DFT results

Compound	Symmetry	System	Theory	Result	observed
Ga3AlN2P2	Cm	-2.4% uniaxial strain along [010]	DFT-LDA	near-Fermi-level density of states (DOS, window half-width ≈ 0.2 eV) 0.056 states/eV per atom; ΔE vs. the undeformed cell 5.227 meV per atom; uniaxial stress (tension positive) -4.386 GPa	-
hexagonal ordered W₀.₈Mo₀.₂N	P-6m2	-	DFT-LDA	near-Fermi-level density of states (DOS, window half-width ≈ 0.2 eV) 0.540 states/eV per atom	-
orthorhombic N₃TaVW	Amm2	-	vdW-DF-cx	near-Fermi-level density of states (DOS, window half-width ≈ 0.2 eV) 0.411 states/eV per atom	-
tetragonal C₃HfTaW	I4mm	on the lattice of TaNbWC3	r²SCAN	near-Fermi-level density of states (DOS, window half-width ≈ 0.2 eV) 0.314 states/eV per atom	-
monoclinic NbS₄W	Cm	+2.4% biaxial strain in the (100) plane	GFN1-xTB (tight binding)	near-Fermi-level density of states (DOS, window half-width ≈ 0.2 eV) 0.834 states/eV per atom; mean in-plane stress σ_∥ (positive = tensile) 3.936 GPa	-
AuCu3-type ThSn3	Pm-3m	-1% biaxial strain in the (001) plane	rSCAN	near-Fermi-level density of states (DOS, window half-width ≈ 0.2 eV) 0.685 states/eV per atom; ΔE vs. the undeformed cell 1.095 meV per atom; mean in-plane stress σ_∥ (positive = tensile) -0.585 GPa	-
cubic Al₃Rh	Pm-3m	-	GGA-PBEsol	near-Fermi-level density of states (DOS, window half-width ≈ 0.2 eV) 0.314 states/eV per atom; mean Fermi velocity ⟨v_F⟩ 6.169 10⁵ m/s; Hill shear modulus 50.16 GPa; Hill Young's modulus E_H 135.0 GPa; second-order elastic constant C11 213.3 GPa; second-order elastic constant C12 111.9 GPa	-
D03 Fe₃Ga	-	at 5 GPa	WC	near-Fermi-level density of states (DOS, window half-width ≈ 0.2 eV) 0.833 states/eV per atom; mean Fermi velocity ⟨v_F⟩ 2.491 10⁵ m/s; spin polarisation of the electronic states near the Fermi level -32.99 %; largest local spin magnetic moment μ_spin 2.367 μ_B	Fe3Ga (Fm-3m) at ambient pressure: ordered moment 2.18 μB (for Fe, 298 K, site D)
Tl2HI	P4/mmm	at 1 GPa	DFT-LDA	near-Fermi-level density of states (DOS, window half-width ≈ 0.2 eV) 0.099 states/eV per atom	-
hexagonal PtRu₅	P-6m2	-0.75% biaxial strain in the (0001) plane	r²SCAN	near-Fermi-level density of states (DOS, window half-width ≈ 0.2 eV) 0.884 states/eV per atom; ΔE vs. the undeformed cell 3.307 meV per atom; mean in-plane stress σ_∥ (positive = tensile) -4.975 GPa	-
trigonal Co₂RuSi₆	P-3m1	-	GGA-PBE	near-Fermi-level density of states (DOS, window half-width ≈ 0.2 eV) 0.351 states/eV per atom	-
orthorhombic ordered W₀.₈Mo₀.₂	Fmmm	-1.5% biaxial strain in the (100) plane, other dimensions held	GGA-PBE	near-Fermi-level density of states (DOS, window half-width ≈ 0.2 eV) 0.494 states/eV per atom; ΔE vs. the undeformed cell 16.39 meV per atom; mean in-plane stress σ_∥ (positive = tensile) -10.98 GPa	-
BiNbO2	R-3m	-	GGA-PBEsol	near-Fermi-level density of states (DOS, window half-width ≈ 0.2 eV) 0.767 states/eV per atom; mean Fermi velocity ⟨v_F⟩ 3.444 10⁵ m/s	-
Mo2ReS6	Cm	-4.5% biaxial strain in the (001) plane, other dimensions held	GGA-PBE	near-Fermi-level density of states (DOS, window half-width ≈ 0.2 eV) 0.299 states/eV per atom	-
hexagonal AgNa₂Sn	P6₃/mmc	+2.25% uniaxial strain along [0001]	LAK	near-Fermi-level density of states (DOS, window half-width ≈ 0.2 eV) 0.511 states/eV per atom	-
ReAuZn2	P4/mmm	-	r2SCAN+rVV10	near-Fermi-level density of states (DOS, window half-width ≈ 0.2 eV) 0.524 states/eV per atom; mean Fermi velocity ⟨v_F⟩ 4.618 10⁵ m/s	-